compound, symmetry, case, method, surface energy per unit area [J m-2]
TiO(SO4)·H2O (0 1 0) surface, P212121, "outermost layer O, subsurface Ti, O, O, O, OSH2, O, O, OSH2, O, O, O, Ti, O, O, Ti, O, O, O and OSH2", r2SCAN, 0.49
CaCoN, P42/mmc, "(101) surface, ending in half a plane of Co over Ca", r2SCAN, 1.37
CaFe5O7, Cmcm, "(130) surface, ending in CaO (out of CaO3) over 2 O, 2 Fe, 2 O (out of CaO3), 2 Fe, 2 O, 2 Fe, 2 O, 2 Fe, CaO3, 2 Fe, 2 O, 2 O, 2 Fe, CaO3 and 2 Fe", r2SCAN+U, 0.85
Ba2ZnAs2 (0 1 0) surface, Ibam, "outermost layer Ba, subsurface As", r2SCAN+rVV10, 0.47
alpha-Sr2Cu(BO3)2 (0 0 1) surface, -, "outermost layer a half layer of Cu, subsurface O", r2SCAN, 0.88
Sr2CaAg2Al7 (01-12) surface, R-3m, "outermost layer AgAl2, subsurface Sr", r2SCAN, 0.83
NaSr3SbO6 (11-20) surface, R-3c, "outermost layer 2 Sr, subsurface 2 O", r2SCAN, 1.02
BaYF5 (0 1 0) surface, C2/c, "outermost layer 2 F, subsurface Ba", r2SCAN, 0.45